DFT results

Q: What does DFT-r2SCAN give for In$_4$Ga$_3$AlAs$_8$ (P$\bar{4}$m2, no. 115) (-1.5% uniaxial strain along [110])?
A: The strain energy is 1.185 meV/atom and the applied uniaxial stress (σ > 0 for tension) is -0.948 GPa.

Q: What does SevenNet-0 (machine-learned potential) give for FeCo$_5$Ga$_4$ (P4/mmm, no. 123) (+1.6% biaxial strain in the (100) plane)?
A: The strain energy is 2.427 meV/atom and the mean in-plane stress σ$_∥$ (positive = tensile) is 2.125 GPa.

Task: estimate the CHGNet 0.3.0 (machine-learned potential) result for a freestanding sheet of Pb$_2$SSe (+1.6% biaxial strain in its plane).
Answer: strain energy 1.289 meV/atom and mean in-plane 2D stress (positive = tensile) 0.219 N/m

Q: What does DFT-HSE06 give for rock-salt tin(II) selenide (+0.75% biaxial strain in the (111) plane)?
A: The strain energy is 0.737 meV/atom and the mean in-plane stress σ$_∥$ (positive = tensile) is 0.583 GPa.

Q: What does DFT-PBEsol give for BiSbO2Se (Cmmm) (-2.25% biaxial strain in the (001) plane)?
A: The strain energy is 11.10 meV/atom and the mean in-plane stress σ$_∥$ (positive = tensile) is -4.675 GPa.

Q: What does DFT-HSE06 give for Mn6GaGe (P4/mmm) (-1% biaxial strain in the (100) plane) (remark: doubtful)?
A: The strain energy is 1.277 meV/atom and the mean in-plane stress σ$_∥$ (positive = tensile) is -1.363 GPa.

Q: What does DFT-PBEsol give for CrPt$_7$ (I4/mmm, no. 139) (+3% uniaxial strain along [001]) (remark: doubtful)?
A: The strain energy is 9.205 meV/atom.

Q: What does r2SCAN+D3(BJ) give for In$_6$TeSe$_2$S$_3$ (P3m1, no. 156) (-3% uniaxial strain along [11-20], other dimensions held)?
A: The strain energy is 6.489 meV/atom and the applied uniaxial stress (σ > 0 for tension) is -2.418 GPa.